Computed values

When the reaction SiCl2SiCl3* → SiCl3* + SiCl2* on Si-terminated C54-TiSi2(111) precovered with 8.8 Si per nm² (slab cell with a surface area of 1.36 nm²) is calculated with optB88-vdW//rev-vdW-DF2 (remark: the same calculation in rev-vdW-DF2 missed its lab check on clean surfaces' barriers; the barrier may be too high, as the path starts above the reactants' lowest state), the activation energy from the adsorbed reactant is 1.08 eV, the reverse activation energy relative to the separately adsorbed products is 1.28 eV and the ΔE$_a$,app (covered − clean), with gas-phase reference states is 0.67 eV.

We ran RPBE on N at the Σ3 (111)[1-10] symmetric tilt grain boundary in bcc Mo (one solute atom per 0.69 nm²) (remark: only its sign in r2SCAN was checked against measurements) and found that its Δ(2γ_int) per solute atom in the Rice-Wang model, solute at its most stable site on either fracture surface (negative = embrittling) is 0.05 eV.

We ran r2SCAN+rVV10 on Hf(NO3)4 adsorbed on a full inhibitor layer of (dimethylamino)trimethylsilane (bound by SiMe3(NMe2) → SiC5H14N* + ½ H2; 2.0 per nm²) on clean W(110) (in-plane cell area 1.48 nm²) (remark: the adsorbed precursor is ionized, so this holds only at about one per cell) and found that its minimum O(molecule)–H(inhibitor) distance is 2.25 angstrom, its h(Hf) of the precursor above the uppermost heavy atom of the unperturbed layer is 2.1 angstrom and its Bader charge of the adsorbate is -0.66 e.

When gaseous InEt(hmds)⁻ (anion of: (bis(trimethylsilyl)amido)(ethyl)indium) is calculated with ωB97M-V//ωB97X-D3(BJ), the multiplicity of the electronic ground state is 1.